| crystal | space group | system | theory | remark | result |
|---|---|---|---|---|---|
| C1 Hf1 Sn1 Ta1 | Pmm2, #25 | - | GGA-PBE | - | density of states within about 0.2 eV of the Fermi level 0.677 states/eV per atom; mean Fermi velocity 3.150 10⁵ m/s |
| Li-Nd-Ag-Bi compound LiNd2AgBi4 | P-4m2, #115 | - | rSCAN | - | density of states within about 0.2 eV of the Fermi level 0.932 states/eV per atom; spin polarisation near the Fermi level 58.33 %; largest spin moment on one atom 2.944 μB |
| hafnium tantalum niobium carbide HfTa3NbC5 | I4mm, #107 | biaxially strained by -1.5% in the (100) plane | BLYP | - | density of states within about 0.2 eV of the Fermi level 0.307 states/eV per atom |
| Sc-In compound Sc2In | P6_3/mmc, #194 | biaxially strained by -3.6% in the (10-10) plane | SCAN | - | density of states within about 0.2 eV of the Fermi level 1.200 states/eV per atom |
| lead titanium tantalum oxide Pb2TiTaO6 | P4/mmm, #123 | - | rSCAN | - | density of states within about 0.2 eV of the Fermi level 0.291 states/eV per atom |
| cubic SrVO3 | Pm-3m | -2.4% biaxial strain in the (110) plane | GGA-PBEsol | - | density of states within about 0.2 eV of the Fermi level 0.297 states/eV per atom; largest spin moment on one atom 0.000 μB; energy relative to the unstrained cell 17.56 meV/atom; mean in-plane stress, positive in tension -10.66 GPa |
| C4 Si2 Ta1 Ti1 | P3m1, #156 | ε_biax = +1.6% in the (11-20) plane, all other strains zero | BLYP | - | density of states within about 0.2 eV of the Fermi level 0.308 states/eV per atom |
| Co3 Ge2 Si1 Ti3 | P-62m, #189 | - | GGA-PBEsol | doubtful: the average over energy may be far from the value at the Fermi level itself, and can even change the other way | density of states within about 0.2 eV of the Fermi level 0.853 states/eV per atom |
| Zn3Bi2 | Pn-3m | - | GGA-PBEsol | doubtful | density of states within about 0.2 eV of the Fermi level 0.290 states/eV per atom |
| Ni-Sc compound NiSc | Pm-3m, #221 | biaxially strained by +3% in the (001) plane | DFT-LDA | doubtful: the k-mesh, or the interpolation on it, may be too coarse | density of states within about 0.2 eV of the Fermi level 0.665 states/eV per atom |
| Hf2MoCN2 | P3m1 | - | GGA-PBE | - | density of states within about 0.2 eV of the Fermi level 0.333 states/eV per atom |
| cubic perovskite BaPbO3 | - | - | r2SCAN+rVV10 | - | density of states within about 0.2 eV of the Fermi level 0.369 states/eV per atom |